Computed values

Calculations on Ca₂AgCd (P4/mmm, tetragonal) (on the lattice of Ca2AgIn) with PBEsol yield a ρ(300 K) of 12.8 μΩ cm. Calculations on Pt with r2SCAN yield a ρ(300 K) of 10.1 μΩ cm. Experiment gives it a resistivity of 11 μΩ cm (fcc). With r2SCAN, we obtain for Mo₄Rh₃Pt (Fmm2, orthorhombic) a ρ(300 K) of 12.5 μΩ cm. With PBEsol, we obtain for MgNbRuNi (F4̄3m, cubic) a ρ(300 K) of 32.1 μΩ cm. With PBEsol, we obtain for Hf₃Sn (Pm3̄m, cubic) a ρ(300 K) of 37.1 μΩ cm. With r2SCAN, we obtain for ZrNbCGa (P3̄m1, trigonal) a ρ(300 K) of 45.6 μΩ cm. Calculations on PdTeSe (Pmn2₁, orthorhombic) with r2SCAN yield a ρ(300 K) of 57.3 μΩ cm. Calculations on Ca₂La₂Ir (P4/mmm, tetragonal) with r2SCAN yield a ρ(300 K) of 53.0 μΩ cm.